crystal & space group & case & theory & remark & surface formation energy [J m⁻²] \\
\hline
Ga4Mg2Ca3 & C2/m & (010) surface plane, 9.0 Å thick film & GGA-PBEsol & - & 0.84 \\
FrSnAs & P63mc & (10-10) surface, 14.6 Å film & PET-MAD-S 1.6+D3(BJ) (machine-learned potential) & - & 0.47 \\
Ga5Zn2Ag4 & C2/m & (001) surface plane, 18.9 Å thick film & r²SCAN & - & 0.92 \\
silver zinc phosphate & I-4 & (100) surface plane, 10.2 Å thick film & HSE & - & 0.54 \\
ZnRh4Zr2Sc & R-3m & (11-20) surface plane, 4.5 Å thick film & HSE & doubtful: it includes the strain energy of another functional's geometry & 1.69 \\
tellurium & Pm-3m & (001) surface plane, 6.5 Å thick film & HSE & doubtful: it includes the strain energy of another functional's geometry & 0.28 \\
CoAuO2 & R-3m & (11-20) surface plane, 12.9 Å thick film & r2SCAN+rVV10 & - & 1.66 \\
TiMn2Se4 & Cm & (010) surface plane, 8.7 Å thick film & r²SCAN & - & 0.44 \\